formula & symmetry & case & method & remark & result \\
\hline
ordered Mo$_{0.5}$W$_{0.5}$Al$_3$ & P4/mmm, #123 & - & GGA-PBEsol & doubtful: the cell is unstable against strain in DFT & c$_{11}$ 163.2 GPa; c$_{12}$ 186.4 GPa; c$_{13}$ 93.33 GPa; c$_{33}$ 268.9 GPa; c$_{44}$ 94.49 GPa \\
NaNCO & R3m, #160 & at 4 GPa & GGA-PBEsol & - & c$_{11}$ 54.62 GPa; c$_{12}$ 30.22 GPa; c$_{13}$ 42.50 GPa; c$_{33}$ 143.2 GPa; c$_{44}$ -15.10 GPa \\
BePbSnSe$_3$ & P3m1, #156 & - & GGA-PBEsol & doubtful: the cell is unstable against strain in DFT & c$_{11}$ 28.92 GPa; c$_{12}$ 63.23 GPa; c$_{13}$ 8.37 GPa; c$_{33}$ 11.35 GPa; c$_{44}$ -18.34 GPa \\
InB$_2$N$_2$P & P3m1, #156 & - & GGA-PBEsol & doubtful: the cell is unstable against strain in DFT & c$_{11}$ -1487 GPa; c$_{12}$ 1857 GPa; c$_{13}$ 77.84 GPa; c$_{33}$ 477.8 GPa; c$_{44}$ -104.5 GPa \\
GaBO$_3$ (gallium borate) & R-3c, #167 & on the lattice of LuBO3 & PET-OMat-S (machine-learned potential) & - & c$_{11}$ -78.92 GPa; c$_{12}$ 254.3 GPa; c$_{13}$ -21.22 GPa; c$_{33}$ 93.95 GPa; c$_{44}$ -22.56 GPa \\
TiNbC & P3m1, #156 & - & GGA-PBEsol & doubtful: the cell is unstable against strain in DFT & c$_{11}$ 399.6 GPa; c$_{12}$ 99.08 GPa; c$_{13}$ 85.25 GPa; c$_{33}$ 341.6 GPa; c$_{44}$ -37.32 GPa \\
β-sodium azide & - & - & PET-OMAD-S (machine-learned potential) & - & c$_{11}$ 30.86 GPa; c$_{12}$ 11.50 GPa; c$_{13}$ 20.51 GPa; c$_{33}$ 88.31 GPa; c$_{44}$ -3.72 GPa \\
TiWRuAl & F-43m, #216 & - & PET-MAD-S 1.6 (machine-learned potential) & - & c$_{11}$ 183.0 GPa; c$_{12}$ 191.2 GPa; c$_{44}$ 84.21 GPa \\
TiNi$_2$Pt & Fm-3m, #225 & - & GGA-PBEsol & doubtful: the cell is unstable against strain in DFT & c$_{11}$ 147.7 GPa; c$_{12}$ 264.5 GPa; c$_{44}$ 90.07 GPa \\
AgCuAl$_2$ & Fm-3m, #225 & - & PET-OMat-S (machine-learned potential) & doubtful: the cell is unstable against strain in DFT & c$_{11}$ 84.33 GPa; c$_{12}$ 107.3 GPa; c$_{44}$ 17.78 GPa \\
CuIr & P4/mmm, #123 & - & optB86b-vdW & doubtful & c$_{11}$ 374.4 GPa \\
ZnGeN$_2$ (zinc germanium nitride) & R-3m, #166 & - & MACE-MPA-0 (machine-learned potential) & - & c$_{11}$ 341.9 GPa; c$_{12}$ 131.9 GPa; c$_{13}$ 65.52 GPa; c$_{33}$ 352.4 GPa; c$_{44}$ -3.73 GPa \\